Calculated properties

With LAK, we obtain for Mg3Pt [P63/mmc] (r2SCAN structure) an average Fermi velocity of 8.19 ×10⁵ m/s. Calculations on SrPt5 [P6/mmm] (r2SCAN structure) with DFT (PBEsol) yield an average Fermi velocity of 5.66 ×10⁵ m/s. With hybrid DFT (HSE06), we obtain for beta-molybdenum(IV) telluride (r²SCAN meta-GGA geometry, axes labelled c, a, b from longest to shortest) (remark: without dispersion, so weakly bound layers or chains may lie too far apart; its Fermi surface is small, so slight doping could change this greatly) an average Fermi velocity of 3.09 ×10⁵ m/s. Calculations on cubic Li2PtIn [F-43m, No. 216] (cell and coordinates from the r²SCAN meta-GGA) with DFT (r2SCAN) yield an average Fermi velocity of 10.0 ×10⁵ m/s.